Crystal, Space group, Case, Method, Remark, Result
Al3Ti, I4/mmm, "off-center substitutional H at the Al site, D0_22-ordered, aluminum site at Wyckoff 2b", RPBE + defect scattering theory, not checked against measurements, residual resistivity in the dilute limit (averaged over directions) 11.3 μΩ cm per at.%
amorphous HfO2 network, -, "one H2 molecule, at the migration bottleneck of one glass model, inside a ring with 5 Hf and 5 O members, centred 0.88 Å from the nearest atom before gas insertion, tightest contact 1.74 Å from guest H to host O", r²SCAN+rVV10, "not checked against measurements; a learned potential made the glass; bonds of the glass change; for the intact gas, which may also react with the glass", "barrier to permeation (highest point of the easiest path through the glass, relative to the free gas) 1.26 eV; barrier to diffusion (highest point of the easiest path through the glass, relative to the lowest site) 1.06 eV; zero-point correction to the barrier to permeation 0.19 eV"
the reaction Mo(NH3)(CO)* → Mo(NH3)* + CO* on Mo/N-terminated β-Mo2N(001), -, -, rev-vdW-DF2, -, Mo-C distance in the transition state (breaking bond) 3.33 Å; magnitude of the transition state's imaginary frequency (rigid slab) 59 cm-1; net Bader charge on the adsorbate in the transition state -0.11 e; zero-point correction to the forward barrier -0.02 eV
fluorine at the Σ5 [001](210) symmetrical tilt grain boundary in fcc rhodium, -, "at interstitial sites, 6.19 atoms nm⁻² of solute", PBEsol + Landauer transport, the same calculation in r2SCAN missed its lab check on pure metals' clean boundaries; the solute changed the boundary's structure, specific resistance added to the clean boundary's 0.173 fΩ m²; specific resistance 0.491 fΩ m²; mean electron reflection probability 53.5 %; Landauer conductance per area 1.089 ×10¹⁵ S/m²